{"formula": "Ni3Y2LuSb3 (11-20)", "sg": "P3m1", "case": "9.0 Å film", "xc": "PET-OMat-S+D3(BJ) (machine-learned potential)", "surface energy σ [J m-2]": 1.7}
{"formula": "scacchite (MnCl2)", "case": "2D form, 3 layers", "xc": "rev-vdW-DF2", "remark": "not the ground state", "cleavage energy [J m-2]": 0.2}